DFT results

With r2SCAN, we obtain for Cu2InGaS4 [I-42m] (at 300 K) a 50% thermal conductivity accumulation frequency at 100 nm grain size of 51 1/cm and a 90% thermal conductivity accumulation frequency at 100 nm grain size of 111 1/cm. Calculations on Ti3SeCl7 [P3] (at 300 kelvin) with r²SCAN+U+rVV10 yield a 50% thermal conductivity accumulation frequency at 100 nm grain size of 49 1/cm and a 90% thermal conductivity accumulation frequency at 100 nm grain size of 124 1/cm. With r2SCAN, we obtain for YNbN2 [P63/mmc] (at 300 K) a 50% thermal conductivity accumulation frequency at 100 nm grain size of 179 1/cm and a 90% thermal conductivity accumulation frequency at 100 nm grain size of 230 1/cm. With r²SCAN+U, we obtain for CaLaFeTaO6 [Pc] (at 600 kelvin) a 50% thermal conductivity accumulation frequency at 100 nm grain size of 53 1/cm and a 90% thermal conductivity accumulation frequency at 100 nm grain size of 305 1/cm. With r2SCAN, we obtain for SrAl2(P2O7)2 [P-1] (at 600 K) a 50% thermal conductivity accumulation frequency at 100 nm grain size of 145 1/cm and a 90% thermal conductivity accumulation frequency at 100 nm grain size of 518 1/cm. With r²SCAN+rVV10, we obtain for AlGeSe [R-3m] (at 600 K) a 50% thermal conductivity accumulation frequency at 100 nm grain size of 77 1/cm and a 90% thermal conductivity accumulation frequency at 100 nm grain size of 138 1/cm. Calculations on Ba2P2TeO9 [P-1] (at 600 kelvin) with r2SCAN yield a 50% thermal conductivity accumulation frequency at 100 nm grain size of 39 1/cm and a 90% thermal conductivity accumulation frequency at 100 nm grain size of 234 1/cm. With r2SCAN, we obtain for CuHg2GaS4 (copper mercury gallium sulfide) [I-4] (at 300 kelvin) a 50% thermal conductivity accumulation frequency at 100 nm grain size of 36 1/cm and a 90% thermal conductivity accumulation frequency at 100 nm grain size of 105 1/cm.